DFT results

formula	space group	system	method	result
TiNb3C2	P3m1	-	HISS	density of electronic states g(E) within roughly 0.2 eV on either side of the Fermi level 0.469 states/eV per atom
CuO	P42/mmc	+3% biaxial strain in the (100) plane	vdW-DF-cx	density of electronic states g(E) within roughly 0.2 eV on either side of the Fermi level 0.558 states/eV per atom; average Fermi velocity 2.919 10⁵ m/s; strain energy Es 18.09 meV/atom; mean in-plane stress σ∥ (positive = tensile) 8.771 GPa
SnGe₃	R3m	biaxially strained by +1.5% in the (0001) plane	vdW-DF2	density of electronic states g(E) within roughly 0.2 eV on either side of the Fermi level 0.164 states/eV per atom; average Fermi velocity 5.534 10⁵ m/s; strain energy Es 3.224 meV/atom; mean in-plane stress σ∥ (positive = tensile) 1.213 GPa
ZrMnZn₄	F4̄3m	-	HSE12s	density of electronic states g(E) within roughly 0.2 eV on either side of the Fermi level 0.777 states/eV per atom; spin polarization near EF -36.37 %; maximum local spin moment 4.519 Bohr magnetons
ScZn2	P6/mmm	-	r2SCAN-L	density of electronic states g(E) within roughly 0.2 eV on either side of the Fermi level 0.680 states/eV per atom; average Fermi velocity 4.789 10⁵ m/s
CaRhZn	Imma	-	r2SCAN+SOC	density of electronic states g(E) within roughly 0.2 eV on either side of the Fermi level 0.469 states/eV per atom
WTiS₂Se₂	P6̄m2	-	r2SCAN+D3(BJ)	density of electronic states g(E) within roughly 0.2 eV on either side of the Fermi level 0.155 states/eV per atom
hexagonal close-packed Sr	-	-	sX-LDA	density of electronic states g(E) within roughly 0.2 eV on either side of the Fermi level 1.385 states/eV per atom; average Fermi velocity 2.897 10⁵ m/s
In4PN2Sb	Pm	-	DFT-PBEsol	density of electronic states g(E) within roughly 0.2 eV on either side of the Fermi level 0.159 states/eV per atom
L12 HfPt₃	Pm3̄m	-	WC	density of electronic states g(E) within roughly 0.2 eV on either side of the Fermi level 0.064 states/eV per atom
Hf₂Ga	I4/mcm	-	vdW-DF-C09	density of electronic states g(E) within roughly 0.2 eV on either side of the Fermi level 0.954 states/eV per atom
TaRh₂B₄	Immm	under uniaxial strain of -1.5% in the [001] direction	hybrid DFT (HSE06)	density of electronic states g(E) within roughly 0.2 eV on either side of the Fermi level 0.171 states/eV per atom; strain energy Es 3.432 meV/atom; σ_uniaxial (tensile > 0) -7.764 GPa